Computed values

Task: estimate the HSE06 on r2SCAN+rVV10 geometries result for vacancy-compensated Tm-doped Hf0.5Zr0.5O2 (monoclinic, P21/c) with 18.8% Tm on cation sites and 4.69% vacancies on O sites (fully relaxed, single Hf13Zr13Tm6O61 SQS) (remark: not checked against measurements; 4f levels left out).
Answer: calculated energy band gap (counting any defect levels) 5.16 eV

Task: estimate the HSE06 on r2SCAN+rVV10 geometries result for the perovskite phase of NaTaO3 (fully relaxed, space group Pnma) (remark: not checked against measurements).
Answer: calculated energy band gap 4.28 eV

Q: What does optB86b-vdW give for the AbBcA BaCcB configuration of double-layer Al2Te3 (α-In2Se3 structure type, outer cations tetrahedral, inner cations octahedral) (registry given bottom first, anions in caps) (remark: not checked against measurements)?
A: The calculated energy band gap is 0.76 eV.

Task: estimate the DD-PBE0 on r2SCAN+rVV10 geometries result for anatase TiO2 with 1 Ga for Ti and 1 V for Ti in 16 formula units (lowest arrangement found, stress-free, space group P1) (remark: not checked against measurements).
Answer: calculated energy band gap 3.29 eV

Task: estimate the HSE06 on r2SCAN+rVV10 geometries result for polar Pca2₁ HfO2 with cation-site fractions of 6.25% Ba and 6.25% W (zero stress, single Hf28Ba2W2O64 SQS cell, homogeneous polarization switching with polar and spacer layers interchanged) (remark: another path to the same state is lower).
Answer: calculated energy band gap (at the transition state) 4.08 eV

Q: What does HSE06 on r2SCAN+rVV10 geometries give for wurtzite Al0.75Sc0.25N co-doped with Mg (8.33% of cation sites) and Hf (8.33% of cation sites) (zero pressure, single Al28Sc12Hf4Mg4N48 SQS realization, uniform (no nucleation or domain walls) switching through the layered hexagonal structure)?
A: The calculated energy band gap (at the transition state) is 2.76 eV.

Task: estimate the PBEsol result for TiO2 (anatase, 16 f.u.) with Ti partially replaced by 1 Be and 2 Sb (energetically preferred among sampled configurations, mechanically free, P1 structure) (remark: not checked against measurements).
Answer: calculated energy band gap 2.36 eV

Task: estimate the HSE06 on r2SCAN+rVV10 geometries result for wurtzite ZnO co-doped with Na (8.33% of cation sites) and Y (8.33% of cation sites) (zero pressure, single Zn40Na4Y4O48 SQS realization, uniform (no nucleation or domain walls) switching through the layered hexagonal structure).
Answer: calculated energy band gap (at the transition state) 2.63 eV